First-principles data

GGA-PBEsol gives Ni5Pd (100) [#12] (film thickness 11.3 Å) a workfunction of 4.69 eV. MACE-MPA-0+D3(BJ) (machine-learned potential) predicts that Hg3Cd5SSeTe6 [#1] has a Voigt–Reuss–Hill shear modulus of 12.24 GPa, a modulus of elasticity (Hill average) of 33.41 GPa, a highest zone-center phonon frequency of the computed cell of 248.7 cm^-1, an E_mix (ref. Cd8SSeTe6 and Hg8SSeTe6, both Pmm2) of -3.008 meV/atom, a Poisson's ratio from the Hill-averaged bulk and shear moduli of 0.364 and a longitudinal acoustic velocity (polycrystalline average) of 2.989 km s⁻¹.